Computed values

Within r²SCAN+U, CaLaMnNbO6 (Pc) is found to have a mean spins with what they induce (Mn) of 5 μB.

GaRu$_5$Mo$_2$B$_2$ (P4/mbm) was studied in DFT-r2SCAN, where its nearest neighbours (Ru–B) equals 2.13 Å, its nearest neighbours (Ru–Ga) equals 2.55 Å and its nearest neighbours (Mo–B) equals 2.58 Å.

Within r²SCAN+rVV10, Sr$_6$GeN$_2$ (C2/m) is found to have a mean Bader basin volume (Sr) of 25.9 Å³, a mean Bader basin volume (Ge) of 62.8 Å³ and a mean Bader basin volume (N) of 24.8 Å³.

BaB$_2$Se$_6$ (Cmce) was studied in DFT-r2SCAN, where its elastic constant (C44) equals 3.8 GPa, its elastic constant (C55) equals 6.1 GPa and its elastic constant (C66) equals 35.4 GPa.

Within DFT-r2SCAN, Au$_3$Rb$_2$ (Immm) is found to have a bulk modulus of 37 GPa.

ZrTiIr2 (P4/mmm) was studied in DFT-r2SCAN, where its absorption of a small sphere in water (400 to 700 nm) equals 9.6 μm²/μm³ and its absorption of a small sphere in water (700 to 1350 nm) equals 4.0 μm²/μm³.

CrVTa (Imma) was studied in DFT-r2SCAN, where its colour CIELAB (L*) equals 84, its colour CIELAB (a*) equals -1, its colour CIELAB (b*) equals -1 and its colour CIELAB (C*) equals 1.

Within DFT-r2SCAN, Ni$_5$Ge$_3$ (Cmmm) is found to have a nearest neighbours (Ni–Ge) of 2.31 Å and a nearest neighbours (Ni–Ni) of 2.50 Å.

AlPtSr$_2$ (Amm2) was studied in DFT-r2SCAN, where its resistivity times mean free path along worst axis equals 52.2 ×10⁻¹⁶ Ω m².

Within DFT-r2SCAN, Cs$_2$RbFeC$_6$N$_6$ (P2$_1$/c) is found to have a mean Bader basin volume (Cs) of 40.2 Å³, a mean Bader basin volume (Rb) of 28.0 Å³, a mean Bader basin volume (Fe) of 7.8 Å³, a mean Bader basin volume (C) of 11.2 Å³ and a mean Bader basin volume (N) of 24.5 Å³.

GaIrZrMg (F-43m) was studied in DFT-r2SCAN, where its nearest neighbours (Mg–Ga) equals 2.80 Å, its nearest neighbours (Mg–Ir) equals 2.80 Å and its nearest neighbours (Zr–Ir) equals 2.80 Å.

Within DFT-r2SCAN, RhRuYbGe$_2$ (I-4m2) is found to have a volume of 17.6 Å³ per atom.

Mo5Fe (Cmmm) was studied in DFT-r2SCAN, where its nearest neighbours (Mo–Mo) equals 2.67 Å and its nearest neighbours (Mo–Fe) equals 2.69 Å.

Mg$_5$YLa$_2$ (I4/mmm) was studied in DFT-r2SCAN, where its volume equals 28.0 Å³ per atom.

Within r²SCAN shifted to the HSE06 gap, PtKO$_2$ (Cmcm) is found to have an onset of direct absorption at 10 per μm of 1.68 eV and an efficiency of an ideal solar cell 0.5 μm thick by direct absorption of 29.1 %.

Within r²SCAN+rVV10, Bi$_2$InLa (P4/mmm) is found to have a formation energy of -0.58 eV per atom.

Ru$_2$NbZr (P4/mmm) was studied in DFT-r2SCAN, where its wavelength (dip in reflectance) equals 740 nm and its reflectance (dip in reflectance) equals 49 %.

Mg2HfO4 (C2/m) was studied in DFT-r2SCAN, where its distance to the next valence band equals 0.28 eV.

Fe2Co8Rh (C2/m) was studied in DFT-r2SCAN, where its formation energy equals 0.01 eV per atom.

Within DFT-r2SCAN, GaFe$_2$Y$_6$ (Immm) is found to have a volume of 25.5 Å³ per atom.

Within DFT-r2SCAN, C36 Fe$_2$Hf is found to have a states at the Fermi level per eV per atom of its element (Hf 5d) of 0.45 and a states at the Fermi level per eV per atom of its element (Fe 3d) of 0.41.

Ga$_2$Tl$_3$LiI$_6$ (C2/m) was studied in r²SCAN+rVV10, where its mean Bader basin volume (Li) equals 4.5 Å³, its mean Bader basin volume (Tl) equals 33.3 Å³, its mean Bader basin volume (Ga) equals 24.5 Å³ and its mean Bader basin volume (I) equals 47.6 Å³.

Within DFT-r2SCAN, Pt$_{14}$PdMo (P4/mmm) is found to have a states at the Fermi level per eV per atom of its element (Mo 4d) of 1.21, a states at the Fermi level per eV per atom of its element (Pd 4d) of 1.33 and a states at the Fermi level per eV per atom of its element (Pt 5d) of 1.27.

Within r²SCAN+rVV10, C$_{23}$H$_{16}$O (P-1) is found to have a mean Bader charge (C) of 0.01 e, a mean Bader charge (H) of 0.06 e and a mean Bader charge (O) of -1.18 e.